{"compound": "NiNbO4", "space_group": "C2/m", "method": "r²SCAN", "density [g/cc]": 4.96, "energy above the lowest-energy combination of other phases [meV/atom]": 61, "cohesive energy E_c [eV per atom]": 5.82, "Fermi-level density of states [per eV per atom]": 0.30}
{"compound": "Cr2CoGa2", "space_group": "I4/mmm", "method": "BEEF-vdW", "highest magnetic moment on any atom [μB]": 1.37, "μ_0M [T]": 0.00, "unsigned degree of spin polarisation at E_F [%]": 0.00, "energy of the lowest non-ferromagnetic order relative to the ferromagnetic state [meV per magnetic atom]": -15}
{"compound": "Co6AgAl", "space_group": "R-3m", "method": "r²SCAN", "cell volume per atom [Å³/atom]": 12}
{"compound": "FeSc2RuTe6", "space_group": "Pm", "method": "r2SCAN+rVV10", "density [g/cc]": 6.67, "energy above the lowest-energy combination of other phases [meV/atom]": 68, "cohesive energy E_c [eV per atom]": 4.30, "Fermi-level density of states [per eV per atom]": 0.12}